{"compound": "AlTi", "space_group": "P4/mmm", "system": "slip by 1/6[11-2] on (111), 2% biaxial tensile strain in the plane", "method": "PBEsol on r²SCAN geometries", "remark": "not checked against measurements", "unstable SFE with out-of-plane relaxation only [mJ/m²]": 358, "generalized stacking fault energy (GSFE) at the end of the slip path, relaxed only normal to the fault plane [mJ/m²]": 167}
{"compound": "the gas-phase dissociative ionization e⁻ + Fe(chd)(CO)2 → Fe(CO)2⁺ + chd + 2 e⁻", "system": "chd: 1,3-cyclohexadiene", "method": "PBE0-D3(BJ)//ωB97X-D3(BJ)", "remark": "not checked against measurements; a ground state's spin is unsure", "thermochemical threshold E_th(0 K) [eV]": 8.20}
{"compound": "bare RuAl(110)", "system": "surface Ru atom (bonded to 6 Al and 4 Ru, and to C and O of the adsorbate; 0.1 Å above the adsorbate-free surface's top heavy atom) beside intact adsorbed CF3COOH, coverage 1.00 per nm²", "method": "r²SCAN ΔSCF on r²SCAN+rVV10 geometries", "remark": "its lab check passed, but had no case like this", "Ru 3d5/2 chemical shift referenced to the substrate's own Ru 3d5/2 line [eV]": 0.54, "initial-state term of ΔE_B(Ru 3d5/2) relative to the substrate line [eV]": 0.51, "final-state term of ΔE_B(Ru 3d5/2) relative to the substrate peak [eV]": 0.03}
{"compound": "reaction Mo(CH3NCH2)(N(CH3)2)* → Mo(N(CH3)2)* + CH3NCH2* on Mo/N-terminated β-Mo2N(001)", "method": "optB88-vdW//rev-vdW-DF2", "remark": "the same calculation in rev-vdW-DF2 missed its lab check; the saddle has no imaginary mode on a rigid slab", "forward activation barrier from the adsorbed reactant [eV]": 1.30}
{"compound": "Al(C2H5)2(dmap) adsorbed on Al/Ni-terminated NiAl(110)", "system": "dmap: 1-dimethylamino-2-propoxide", "method": "r²SCAN+rVV10//rev-vdW-DF2", "remark": "the same calculation in rev-vdW-DF2 missed its lab check", "binding energy to the surface (negative if bound) [eV]": -1.85, "formation energy referenced to solid Al and gas-phase CH4, H2O, NH3 and H2 [eV]": 4.72}
{"compound": "HfO4Si", "space_group": "I4_1/amd", "system": "N(O)-V(O) associate, charge -1, atom: Hf with 1 N at 2.11 Å and 6 O at 2.14 to 2.29 Å, 2.1 Å from the defect", "method": "r²SCAN", "QTAIM atomic charge of Hf in the ground state [e]": 2.58, "Δq_Bader(Hf) relative to the pristine bulk [e]": -0.16}
{"compound": "zinc-blende CSi", "system": "Sc(Si) center, in the q = -1 charge state", "method": "r²SCAN + T-matrix", "remark": "not checked against measurements; the defect's scattering is probably a little low; a weak resonance can come from the cell's size", "frequency of resonant phonon scattering [THz]": 6.0}
{"compound": "amorphous multicomponent oxide with In, Ga and Zn cations in a mole ratio of 3:2:1", "system": "O atom (bonded to 1 In, 1 Ga and 1 Zn at 1.86 to 2.13 Å), pristine, quenched model 2", "method": "r²SCAN", "remark": "such values missed their lab check; a learned potential made the glass", "C_Q (e²qQ/h) of ¹⁷O [MHz]": 3.35, "η (EFG)": 0.63}
{"compound": "V_O in amorphous In-Zn-O (In:Zn = 2:1 at. ratio)", "system": "realization no. 2 of the 168-atom cell, electron chemical potential at the CBM, atomic reference ½O2", "method": "DD-PBE0", "remark": "a learned potential made the glass; not checked against measurements", "formation energy of the most stable site plus percolation barrier for migration, charge +2 [eV]": 2.70}
{"compound": "the gas-phase dissociation GeHFCl2 → GeHCl2 + F", "method": "B2GP-PLYP-D3(BJ)//ωB97X-D3(BJ)", "remark": "not checked against measurements", "dissociation energy at 0 K [eV]": 5.27}
{"compound": "acid hydrolysis of the Si–O bond in the SiO2 cluster model Si(OH)3-OSiH3 by aqueous H3O⁺", "system": "no further explicit waters, etchant at 1 mol/L, associative path", "method": "LC-ωPBE-D3(BJ)/SMD//B3LYP-D4", "remark": "this method missed its lab check; the change with temperature is unreliable; with so few waters the separated reactants lie too high, so the etchant seems too reactive", "log10 of the per-bond transition state theory rate in s⁻¹ at 80 °C in 1 M etchant": 0.4, "log10 of the per-bond transition state theory rate in s⁻¹ at 160 °C in 1 M etchant": 1.7}
{"compound": "gaseous N2", "system": "partial pressure 10 Pa in 100 Pa of N2", "method": "unimolecular rate theory on CCSD(T)//PBE0-D3(BJ)", "remark": "the same calculation in ωB97M-V missed its lab check on main-group rates", "log10 of the upper-bound overall first-order rate of one-step unimolecular decomposition in s⁻¹ at 100 °C": -121.6, "log10 of the upper-bound overall first-order rate of one-step unimolecular decomposition in s⁻¹ at 200 °C": -94.5, "log10 of the upper-bound overall first-order rate of one-step unimolecular decomposition in s⁻¹ at 300 °C": -76.9, "log10 of the upper-bound overall first-order rate of one-step unimolecular decomposition in s⁻¹ at 400 °C": -64.5}
{"compound": "methylated amorphous SiO2 with 2.8 Si-CH3/nm² and 1.4 OH/nm² (model of SiOCH)", "system": "reaction [C4H7O2]* + Ru(EtCp)2 → EtCp* + [C4H7O2]Ru(EtCp) (Ru(EtCp)2 = bis(ethylcyclopentadienyl)ruthenium) at a full inhibitor layer of butanoic acid (bound by nPrCOOH + OH* → C4H7O2* + H2O; 0.7 per nm²), 10 Pa gas pressure, 1.45 nm² cell", "method": "transition-state theory on HSE06-D3(BJ)//r²SCAN+rVV10", "remark": "not checked against measurements; a higher saddle may lie on the way; from a constrained structure, not a true saddle; one patch of a glass that a learned potential made; the slab may have a lower form; with estimated vibrations", "log10 of the net rate per site in s⁻¹ at 150 °C, ignoring competing reactions": -30.9, "log10 of the net rate per site in s⁻¹ at 250 °C, ignoring competing reactions": -24.9, "log10 of the net rate per site in s⁻¹ at 350 °C, ignoring competing reactions": -21.1}
{"compound": "midpoint of the 1/6[11-2](111) slip path in a random fcc Ag0.917Sn0.083 alloy", "system": "before any segregation", "method": "r²SCAN", "remark": "not checked against measurements", "gamma-surface energy (GSFE) [mJ/m²]": 83.8}
{"compound": "isolated neutral Al–Cu atom pair", "system": "pair energy minus the sum of the isolated-atom energies, lowest state found", "method": "scalar-relativistic ωB97M-V", "remark": "not checked against measurements", "interaction energy ΔE_int at 1.8 Å [eV]": -0.399, "interaction energy ΔE_int at 2 Å [eV]": -1.711}
{"compound": "Al7BN8", "space_group": "Cm", "system": "Zr(B) center, alloy with ordered site occupancies", "method": "r²SCAN with HSE06 band edges", "remark": "this method missed its lab check on levels", "zero-phonon line for hole capture in charge state 0 [eV]": 4.24, "structural relaxation energy after a defect of charge 0 captures a hole [eV]": 0.82, "mean phonon energy E_ph for capture of a hole by the 0 charge state [meV]": 80, "Huang–Rhys factor S (lower bound, hole capture, q = 0)": 10.3, "classical barrier for nonradiative hole capture in charge state 0 [eV]": 3.58, "photoluminescence linewidth at 300 K for recombination of a valence-band hole with the defect in charge state 0 [eV]": 0.63}
{"compound": "thermal ALD of Rh on Rh(111) from Rh(MeCp)(chd), then NH3, then H2", "system": "doses: 10 Pa for 2 s then 100 Pa for 10 s then 100 Pa for 10 s, with 5 s purges, chd: 1,3-cyclohexadiene", "method": "a mean-field microkinetic model on rev-vdW-DF2 (worse than guessing on published processes)", "remark": "this model missed its lab check; the model has no sink for the precursor's carbon, so any that stays limits growth; the precursor may go on decomposing, so the real window may end far lower; the film may be impure", "ALD window lower temperature limit, 50–400 °C scan [°C]": 375}
{"compound": "amorphous multicomponent oxide with In, Ga and Zn cations in a mole ratio of 2:1:2", "system": "Zn atom (with a share of the trapped electrons; neighbours O at 2.01 and 2.02 Å; nearest metal In at 2.87 Å; 1.52 Å from the defect) at an O vacancy (charge 0; the missing O was bonded to 2 In, 1 Ga and 1 Zn; nearest metals Zn at 1.5 Å, In at 1.9 Å, Ga at 2.5 Å, In at 2.6 Å and Zn at 3.1 Å)", "method": "r²SCAN", "remark": "a learned potential made the glass", "additional s electron count in the atom's sphere compared with its defect-free value": 0.09}
{"compound": "InGaZnO4 quenched into the amorphous state at 270 K ps⁻¹", "system": "O atom (bonded to 3 In and 1 Ga; 2.62 Å from the defect) at an O vacancy holding one H (charge +1; as H on metal; the missing O was bonded to 2 In and 2 Zn; nearest metals In at 1.9 Å, In at 2.4 Å, Zn at 2.8 Å, Zn at 2.8 Å and Zn at 3.0 Å)", "method": "LAK on r²SCAN geometries", "remark": "such values missed their lab check; a learned potential made the glass; the sign means little, as η is near 1", "C_Q (e²qQ/h) of ¹⁷O [MHz]": -2.46}
{"compound": "Pca2_1 HfO2 (001) slab in vacuum (6 cation layers)", "system": "polar axis c, 1×2 cell, with 2 × (OH⁻ added on the positive face and H⁺ added on the negative face), doped with 1 N for O and 1 F for O per 52 Å² cell, dopants in the outermost cation layer at the polarization's negative face", "method": "r²SCAN+rVV10", "remark": "not checked against measurements; sensitive to the arrangement of H; the k-mesh can miss a band edge", "ionization energy at the positive polar face [eV]": 6.89, "ionisation energy I of the surface with negative bound charge [eV]": 6.72, "E_ea (positively polarised face) [eV]": 2.77, "electron affinity (EA) on the face with negative polarisation charge [eV]": 2.61, "calculated energy gap (counting any surface states) [eV]": 4.12}
{"compound": "the reaction CH3CH2CH2* → CH3CH2CH* + H* on Si-terminated IrSi(011) (axes b < a < c)", "method": "optB88-vdW//rev-vdW-DF2", "remark": "the same calculation in rev-vdW-DF2 missed its lab check", "forward activation barrier from the adsorbed reactant [eV]": 1.09}
{"compound": "metathesis reaction SiH2I2 + Al(CH3)3 → SiHI2CH3 + AlH(CH3)2 in the gas phase", "method": "ωB97M-V//ωB97X-D3(BJ)", "remark": "not checked against measurements", "enthalpy change of the reaction at 298 K [kJ mol⁻¹]": -13.2, "Gibbs free energy of reaction at 100 °C and 1 bar [kJ mol⁻¹]": -15.5, "Gibbs free energy of reaction at 200 °C and 1 bar [kJ mol⁻¹]": -16.5, "Gibbs free energy of reaction at 300 °C and 1 bar [kJ mol⁻¹]": -17.6, "Gibbs free energy of reaction at 400 °C and 1 bar [kJ mol⁻¹]": -18.7}
{"compound": "B-O5Ta2", "space_group": "C2/c", "system": "Li(Ta) center", "method": "r²SCAN with HSE06 band edges", "remark": "the host's gap is unsure; the carriers probably lie mostly on the host's atoms", "trap level E_t − E_v (2+/+) [eV]": 0.80, "trap depth E_c − E_t (2+/+) [eV]": 3.94, "trap level E_t − E_v (+/0) [eV]": 1.40, "trap depth E_c − E_t (+/0) [eV]": 3.34, "trap level E_t − E_v (0/-) [eV]": 1.65, "trap depth E_c − E_t (0/-) [eV]": 3.10}
{"compound": "the gas-phase ligand exchange WOCl4 + AlH(CH3)2 → WH(O)Cl3 + Al(CH3)2Cl", "method": "ωB97X-D3(BJ)", "W–H internuclear separation for the new bond in the first-listed product [Å]": 1.69, "MBO(W–H) for the new bond in the first product": 0.91, "charge on W in the first product from Hirshfeld population analysis [e]": 0.64, "length of the new aluminum–chlorine bond in the second reaction product [Å]": 2.11, "second-product Mayer bond order for the newly created Al–Cl bond": 1.14, "Hirshfeld charge on Al in the second product [e]": 0.58}